Task: estimate the rev-vdW-DF2 result for a neutral Mo-on-Ta antisite defect (site 2 of 2) in Mo1 S8 Ta2 Ti1 (space group Pmm2) (24-site supercell).
Answer: DOS near E_F (about ±0.4 eV) 0.590 states/eV per atom

Task: estimate the GGA-PBEsol result for Ba2 Hf1 O6 Ta1 (space group P4/mmm).
Answer: DOS near E_F (about ±0.4 eV) 0.186 states/eV per atom

Q: What does r2SCAN meta-GGA give for HfAl₃ (hafnium trialuminide) (space group C2/m)?
A: The DOS near E_F (about ±0.4 eV) is 0.252 states/eV per atom.

Task: estimate the GGA-PBEsol result for a B atom occupying a Se lattice site (3-fold site) in Chevrel-phase Mo₆InSe₈ (on 1 of 16 sublattice sites).
Answer: DOS near E_F (about ±0.4 eV) 0.520 states/eV per atom

Task: estimate the GGA-PBEsol result for C15b HfNi₅ (remark: doubtful).
Answer: DOS near E_F (about ±0.4 eV) 1.074 states/eV per atom

Q: What does GGA-PBE give for an Ag atom occupying an Au lattice site in Al1 Au1 Ga1 (space group I4̄m2) (+4.5% equibiaxial strain parallel to (001), Ag doping level 12.5%)?
A: The DOS near E_F (about ±0.4 eV) is 0.301 states/eV per atom.

Q: What does LAK give for Si1 W1 Zr1 (space group P6̄2m)?
A: The DOS near E_F (about ±0.4 eV) is 0.787 states/eV per atom.

Q: What does GGA-PBE give for a Ti atom occupying a Zr lattice site in C1 O1 W1 Zr1 (space group R3m) (on 1 of 7 sublattice sites)?
A: The DOS near E_F (about ±0.4 eV) is 0.320 states/eV per atom.